r2SCAN+D3(BJ) predicts that the beryllium calcium oxide BeCa3O4 (I-42m, No. 121) has a volume of 13 Å³/atom.

hybrid DFT (HSE06) gives the cobalt tantalum oxide CoTaO3 (R-3, No. 148) (on the lattice of CoVO3) (remark: doubtful) a calculated band gap of 0.4 eV.